Simulation summary

interstitial hydrogen in amorphous In2O3 by r²SCAN + transition-state theory (remark: a learned potential made the glass; the activation energy is too high, to judge by measurements) → sample-to-sample standard deviation of the diffusion activation energy, charge +1, 100–400 °C 0.09 eV
V_O defect in amorphous In-Zn oxide, In/Zn = 1/3 by DD-PBE0 + transition-state theory with r²SCAN prefactors (remark: a learned potential made the glass; not checked against measurements) → sample-to-sample standard deviation of the diffusion activation energy, charge +2, 100–400 °C 0.19 eV